Calculated properties

CuBi (space group Pmma) | r2SCAN+rVV10 | d_NN(Cu–Cu): 2.55 angstrom | distance between the nearest copper and bismuth atoms: 2.67 angstrom
V₂RhGa (space group I4/mmm) | DFT-r2SCAN | distance between the nearest rhodium and gallium atoms: 2.56 angstrom | d_NN(V–V): 2.56 angstrom
MgIn₂ (space group P2/m) | DFT-r2SCAN | d_NN(In–In): 3.16 angstrom | distance between the nearest magnesium and indium atoms: 3.18 angstrom
TaCoPd (space group C2/m) | DFT-r2SCAN | d_NN(Co–Co): 2.47 angstrom | distance between the nearest tantalum and cobalt atoms: 2.54 angstrom | distance between the nearest tantalum and palladium atoms: 2.69 angstrom
BeGaVO4 (space group Cmcm) | r2SCAN+U | distance between the nearest beryllium and oxygen atoms: 1.60 angstrom | distance between the nearest gallium and oxygen atoms: 1.82 angstrom | distance between the nearest vanadium and oxygen atoms: 1.96 angstrom
Tb₂SiO₄Se (space group Pbcm) | DFT-r2SCAN | distance between the nearest silicon and oxygen atoms: 1.63 angstrom | distance between the nearest terbium and oxygen atoms: 2.36 angstrom | distance between the nearest terbium and selenium atoms: 2.89 angstrom
Tl₃IBrF (space group P2₁/m) | r2SCAN+rVV10 | distance between the nearest thallium and fluorine atoms: 2.48 angstrom | distance between the nearest thallium and bromine atoms: 3.10 angstrom | distance between the nearest thallium and iodine atoms: 3.47 angstrom
RbTlUO4 (space group I4mm) | DFT-r2SCAN | distance between the nearest uranium and oxygen atoms: 1.91 angstrom | distance between the nearest rubidium and oxygen atoms: 2.85 angstrom | distance between the nearest thallium and oxygen atoms: 2.94 angstrom
BaCd₂O₃ (space group Pmmn) | DFT-r2SCAN | distance between the nearest cadmium and oxygen atoms: 2.19 angstrom | distance between the nearest barium and oxygen atoms: 2.71 angstrom
Na₆MnTe₄ (space group P6₃mc) | r2SCAN+rVV10 | distance between the nearest manganese and tellurium atoms: 2.71 angstrom | distance between the nearest sodium and tellurium atoms: 3.03 angstrom
K3Cu2CrCl9 (space group P-3m1) | r2SCAN+U | distance between the nearest copper and chlorine atoms: 2.36 angstrom | distance between the nearest chromium and chlorine atoms: 2.37 angstrom | distance between the nearest potassium and chlorine atoms: 3.40 angstrom
BaSrCuO₄ (space group I4mm) | DFT-r2SCAN | distance between the nearest copper and oxygen atoms: 1.89 angstrom | distance between the nearest strontium and oxygen atoms: 2.57 angstrom | distance between the nearest barium and oxygen atoms: 2.59 angstrom